Simulation summary

| Crystal | Space group | Theory | Result |
|---|---|---|---|
| orthorhombic NaEuPO4 | Cmcm, orthorhombic | r2SCAN shifted to the HSE06 gap | static refractive index n(0) 1.68; ε_inf 2.82; refractive index at 589 nm 1.73; long-wavelength refractive-index anisotropy 0.094; optical birefringence at 589 nm 0.155; direct-transition absorption onset at α = 1 × 10⁴ cm⁻¹ 2.87 eV |
| triclinic C10H20MoN2O2 | P-1, triclinic | r2SCAN+rVV10 shifted to the HSE06 gap | static refractive index n(0) 1.83; ε_inf 3.35; refractive index at 589 nm 1.91; long-wavelength refractive-index anisotropy 0.288; optical birefringence at 589 nm 0.347; Abbe number (νd) 11 |
| monoclinic Rb3Ac2BiS6 | C2/m, monoclinic | r2SCAN shifted to the HSE06 gap + spin-orbit coupling | static refractive index n(0) 2.28; ε_inf 5.21; refractive index at 589 nm 2.45; long-wavelength refractive-index anisotropy 0.134; optical birefringence at 589 nm 0.182; Abbe number (νd) 8.3 |
| monoclinic Na3TbHo2S6 | C2/m, monoclinic | r2SCAN shifted to the HSE06 gap | static refractive index n(0) 2.22; ε_inf 4.91; refractive index at 589 nm 2.32; long-wavelength refractive-index anisotropy 0.115; optical birefringence at 589 nm 0.142; Abbe number (νd) 16 |
| orthorhombic Y2(CO3)2(C2O4)·2H2O | Cmcm, orthorhombic | r2SCAN+rVV10 shifted to the HSE06 gap | static refractive index n(0) 1.56; ε_inf 2.43; refractive index at 589 nm 1.57; long-wavelength refractive-index anisotropy 0.046; optical birefringence at 589 nm 0.050; Abbe number (νd) 57 |
| orthorhombic fluorotribromomethane | Pnma, orthorhombic | r2SCAN+rVV10 shifted to the HSE06 gap | static refractive index n(0) 1.77; ε_inf 3.14; refractive index at 589 nm 1.80; long-wavelength refractive-index anisotropy 0.170; optical birefringence at 589 nm 0.188; Abbe number (νd) 33 |
| monoclinic YCuSe2 | C2/m, monoclinic | r2SCAN shifted to the HSE06 gap | static refractive index n(0) 2.79; ε_inf 7.78; refractive index at 589 nm 3.19; long-wavelength refractive-index anisotropy 0.070; optical birefringence at 589 nm 0.199; direct-transition absorption onset at α = 1 × 10⁴ cm⁻¹ 2.52 eV |
| orthorhombic Mn2P4O13 | C2221, orthorhombic | r2SCAN+U shifted to the HSE06 gap | static refractive index n(0) 1.74; ε_inf 3.02; refractive index at 589 nm 1.77; long-wavelength refractive-index anisotropy 0.158; optical birefringence at 589 nm 0.191; Abbe number (νd) 25 |
| HgSnGeO5 | C2/c | r2SCAN shifted to the HSE06 gap | static refractive index n(0) 1.95; ε_inf 3.82; refractive index at 589 nm 2.01; long-wavelength refractive-index anisotropy 0.125; optical birefringence at 589 nm 0.134; Abbe number (νd) 22 |
| monoclinic K3Pb2USe6 | C2/m, monoclinic | r2SCAN+rVV10 shifted to the HSE06 gap | static refractive index n(0) 2.56; ε_inf 6.58; refractive index at 589 nm 2.96; long-wavelength refractive-index anisotropy 0.286; optical birefringence at 589 nm 0.587; direct-transition absorption onset at α = 1 × 10⁴ cm⁻¹ 2.09 eV |
| Na2InGaBr4 | P2/m | r2SCAN+rVV10 shifted to the HSE06 gap | static refractive index n(0) 2.05; ε_inf 4.20; refractive index at 589 nm 2.15; long-wavelength refractive-index anisotropy 0.063; optical birefringence at 589 nm 0.074; Abbe number (νd) 14 |
| monoclinic KS3 | P21/c, monoclinic | r2SCAN+rVV10 shifted to the HSE06 gap | static refractive index n(0) 2.14; ε_inf 4.59; refractive index at 589 nm 2.32; long-wavelength refractive-index anisotropy 0.224; optical birefringence at 589 nm 0.341; Abbe number (νd) 5.8 |
| KSbF6 | P42/mcm | r2SCAN shifted to the HSE06 gap | static refractive index n(0) 1.39; ε_inf 1.93; refractive index at 589 nm 1.39; long-wavelength refractive-index anisotropy 0.002; optical birefringence at 589 nm 0.002; Abbe number (νd) 93 |
| monoclinic Tl3InO3 | P21/m, monoclinic | r2SCAN+rVV10 shifted to the HSE06 gap | static refractive index n(0) 2.77; ε_inf 7.70; refractive index at 589 nm 3.34; long-wavelength refractive-index anisotropy 0.213; optical birefringence at 589 nm 0.563; direct-transition absorption onset at α = 1 × 10⁴ cm⁻¹ 2.01 eV |
| monoclinic Cs2TlBi | P21/m, monoclinic | r2SCAN+rVV10 shifted to the HSE06 gap | static refractive index n(0) 3.10; ε_inf 9.63; refractive index at 589 nm 3.16; long-wavelength refractive-index anisotropy 1.220; optical birefringence at 589 nm 1.255; direct-transition absorption onset at α = 1 × 10⁴ cm⁻¹ 0.81 eV |
| trigonal BiPoCl | P3m1, trigonal | r2SCAN+rVV10 shifted to the HSE06 gap | static refractive index n(0) 3.26; ε_inf 10.6; refractive index at 589 nm 4.08; long-wavelength refractive-index anisotropy 0.371; optical birefringence at 589 nm 0.780; direct-transition absorption onset at α = 1 × 10⁴ cm⁻¹ 1.66 eV |
| triclinic C20H14Cl6Hg3N4 | P-1, triclinic | r2SCAN+rVV10 shifted to the HSE06 gap | static refractive index n(0) 1.99; ε_inf 3.96; refractive index at 589 nm 2.16; long-wavelength refractive-index anisotropy 0.517; optical birefringence at 589 nm 0.787; direct-transition absorption onset at α = 1 × 10⁴ cm⁻¹ 2.69 eV |
| LiScNiGe | F-43m | r2SCAN shifted to the HSE06 gap | static refractive index n(0) 4.31; ε_inf 18.6; refractive index at 589 nm 4.69; direct-transition absorption onset at α = 1 × 10⁴ cm⁻¹ 1.29 eV; calculated absorption onset relative to the band gap 0.43 eV; direct-transition absorption onset at α = 10 × 10⁴ cm⁻¹ 1.33 eV |
| triclinic ZnNiF4 | P-1, triclinic | r2SCAN+U shifted to the HSE06 gap | static refractive index n(0) 1.55; ε_inf 2.40; refractive index at 589 nm 1.56; long-wavelength refractive-index anisotropy 0.039; optical birefringence at 589 nm 0.040; Abbe number (νd) 67 |
| In2SeS | P3m1 | r2SCAN+rVV10 shifted to the HSE06 gap | static refractive index n(0) 2.62; ε_inf 6.85; refractive index at 589 nm 3.30; long-wavelength refractive-index anisotropy 0.096; optical birefringence at 589 nm 0.018; direct-transition absorption onset at α = 1 × 10⁴ cm⁻¹ 2.11 eV |
| triclinic Cs2NbBrCl6 | P-1, triclinic | r2SCAN+rVV10 shifted to the HSE06 gap | static refractive index n(0) 2.03; ε_inf 4.11; refractive index at 589 nm 1.48; long-wavelength refractive-index anisotropy 0.240; optical birefringence at 589 nm 1.071; direct-transition absorption onset at α = 1 × 10⁴ cm⁻¹ 1.58 eV |
| Sr2GaSbTe5 | Cmc21 | r2SCAN+rVV10 shifted to the HSE06 gap | static refractive index n(0) 3.33; ε_inf 11.1; refractive index at 589 nm 4.43; long-wavelength refractive-index anisotropy 0.269; optical birefringence at 589 nm 1.430; direct-transition absorption onset at α = 1 × 10⁴ cm⁻¹ 1.43 eV |
| Rh3InSnS2 | R-3m | r2SCAN shifted to the HSE06 gap + spin-orbit coupling | static refractive index n(0) 5.46; ε_inf 29.8; refractive index at 589 nm 2.89; long-wavelength refractive-index anisotropy 1.679; optical birefringence at 589 nm 0.392; direct-transition absorption onset at α = 1 × 10⁴ cm⁻¹ 0.53 eV |
| Mn3Ga2Cr12Se24 | I-4m2 | r2SCAN shifted to the HSE06 gap | static refractive index n(0) 3.10; ε_inf 9.62; refractive index at 589 nm 3.80; long-wavelength refractive-index anisotropy 0.008; optical birefringence at 589 nm 0.009; direct-transition absorption onset at α = 1 × 10⁴ cm⁻¹ 1.45 eV |